According to hybrid DFT (HSE06), Mg on Al's site next to S on N's site in wurtzite AlN (space group P63mc) (remark: at or just beyond a band edge in HSE06) has a transition level above valence band (0/-1) of 5.71 eV and a transition level below conduction band (0/-1) of -0.11 eV.